First-principles data

[rVV10] Pb₂SrO₂I₂ (space group C2/m), biaxial ε∥ = +3%, (001) plane: minimum optical phonon frequency ω_min at the Γ point (imaginary modes negative) = 33.25 cm-1
[HISS] LuAcSe₃ (space group Cmcm): minimum optical phonon frequency ω_min at the Γ point (imaginary modes negative) = 48.89 cm-1
[r2SCAN] SnCdNa₂STe₃ (space group Cm), with the lattice vectors of Na₂ZnSnSTe₃: minimum optical phonon frequency ω_min at the Γ point (imaginary modes negative) = 25.81 cm-1
[PBEsol] Bi₂Fe (space group I4/mcm): minimum optical phonon frequency ω_min at the Γ point (imaginary modes negative) = -34.98 cm-1
[PET-OMat-S (machine-learned potential)] MoW₂VSi₈ (space group P4/mmm): minimum optical phonon frequency ω_min at the Γ point (imaginary modes negative) = 84.99 cm-1
[PBEsol] layered hexagonal MoMgN₂, +1% uniaxial strain parallel to [0001]: minimum optical phonon frequency ω_min at the Γ point (imaginary modes negative) = 118.4 cm-1, one-third of the trace of the high-frequency dielectric tensor = 11.42, directionally averaged long-wavelength refractive index = 3.380
[LDA] CdGaSbTe (space group R3m), +2.25% biaxial strain in the (0001) plane: minimum optical phonon frequency ω_min at the Γ point (imaginary modes negative) = 34.78 cm-1
[r2SCAN] Pd₂ScMg₂ (space group C2/m), +1.6% uniaxial strain parallel to [001]: minimum optical phonon frequency ω_min at the Γ point (imaginary modes negative) = 84.99 cm-1
[r2SCAN] HfPdAgSn (space group F-43m), on the lattice of HfPdAgAl: minimum optical phonon frequency ω_min at the Γ point (imaginary modes negative) = 123.1 cm-1
[HSE06] LaIr2B2N (space group I4/mmm), +1.6% uniaxial strain along [001]: minimum optical phonon frequency ω_min at the Γ point (imaginary modes negative) = 102.5 cm-1
[r2SCAN+D3(BJ)-ATM] TaLaBa₂O₆ (space group R3̄): minimum optical phonon frequency ω_min at the Γ point (imaginary modes negative) = 31.73 cm-1, one-third of the trace of the high-frequency dielectric tensor = 4.317, directionally averaged long-wavelength refractive index = 2.078, birefringence Δn (ne − no) = -0.027
[PBEsol] B₃NP₂ (space group Imm2): minimum optical phonon frequency ω_min at the Γ point (imaginary modes negative) = 286.6 cm-1
[r2SCAN] Pd2Cu3In3 (space group P-62m), on the lattice of Pd2Au3In3: minimum optical phonon frequency ω_min at the Γ point (imaginary modes negative) = 48.62 cm-1
[HSE06] SrCsH₂F (space group P4/mmm): minimum optical phonon frequency ω_min at the Γ point (imaginary modes negative) = 40.73 cm-1
[PBEsol] AlGa₂P₂As (space group P3̄m1), under 1.5 GPa: minimum optical phonon frequency ω_min at the Γ point (imaginary modes negative) = 75.16 cm-1
[SevenNet-0 (machine-learned potential)] hcp Pt (space group P63/mmc): minimum optical phonon frequency ω_min at the Γ point (imaginary modes negative) = 56.02 cm-1
[CHGNet 0.3.0 (machine-learned potential)] Ni₂LaP₂ (space group I4/mmm), under 6 GPa: minimum optical phonon frequency ω_min at the Γ point (imaginary modes negative) = 91.55 cm-1
[PET-OMAD-S (machine-learned potential)] Ga₂SiTe (space group I4̄2d): minimum optical phonon frequency ω_min at the Γ point (imaginary modes negative) = 58.87 cm-1
[r2SCAN+D4] CdLiNaO₂ (space group P3m1), biaxial ε∥ = -1.5%, (112̄0) plane: minimum optical phonon frequency ω_min at the Γ point (imaginary modes negative) = 122.6 cm-1, one-third of the trace of the high-frequency dielectric tensor = 3.860, directionally averaged long-wavelength refractive index = 1.965
[GFN1-xTB (tight binding)] In₆PAs₅ (space group C222): minimum optical phonon frequency ω_min at the Γ point (imaginary modes negative) = 13.10 cm-1
[r2SCAN] PbSnSr₃Li₄N₆ (space group Cm), with the lattice vectors of Li₄Sr₃SnGeN₆: minimum optical phonon frequency ω_min at the Γ point (imaginary modes negative) = 10.36 cm-1, one-third of the trace of the high-frequency dielectric tensor = 5.866, directionally averaged long-wavelength refractive index = 2.422
[PET-OMAD-S (machine-learned potential)] Y3Sc2GaN6 (space group Cmmm): minimum optical phonon frequency ω_min at the Γ point (imaginary modes negative) = -205.5 cm-1
[PET-OMat-S (machine-learned potential)] GdNaSe₂ (space group R3̄m), biaxial ε∥ = -0.8%, (0001) plane: minimum optical phonon frequency ω_min at the Γ point (imaginary modes negative) = 104.0 cm-1
[r2SCAN] RbPCl6 (space group C2/m): minimum optical phonon frequency ω_min at the Γ point (imaginary modes negative) = 33.12 cm-1
[PET-MAD-S 1.6+D3(BJ) (machine-learned potential)] ordered In₀.₆Al₀.₄As₀.₂Sb₀.₈ (space group R3m), under 0.5 GPa: minimum optical phonon frequency ω_min at the Γ point (imaginary modes negative) = 25.67 cm-1
[PBEsol] ordered Ta₀.₅Nb₀.₅As₀.₅P₀.₅ (space group Pmm2), biaxial ε∥ = -2%, (001) plane: minimum optical phonon frequency ω_min at the Γ point (imaginary modes negative) = 68.80 cm-1
[Stillinger-Weber (force field)] ordered Hg₀.₄Zn₀.₆S₀.₄Te₀.₆ (space group R3m), biaxial ε∥ = +1%, (101̄0) plane: minimum optical phonon frequency ω_min at the Γ point (imaginary modes negative) = 29.37 cm-1
[r2SCAN] LuScB2O6 (space group R-3), +1% uniaxial strain along [0001]: minimum optical phonon frequency ω_min at the Γ point (imaginary modes negative) = 128.9 cm-1
[optB88-vdW] SrTe (space group P6₃/mmc), under 3 GPa: minimum optical phonon frequency ω_min at the Γ point (imaginary modes negative) = 94.51 cm-1
[PBEsol] ReW₂ (space group Cmmm): minimum optical phonon frequency ω_min at the Γ point (imaginary modes negative) = 92.14 cm-1
[HSE06] Mo₄TiSc (space group F4̄3m): minimum optical phonon frequency ω_min at the Γ point (imaginary modes negative) = 182.3 cm-1
[vdW-DF2] SnPbSSe (space group R3m), +1.6% uniaxial strain parallel to [11̄00]: minimum optical phonon frequency ω_min at the Γ point (imaginary modes negative) = 25.46 cm-1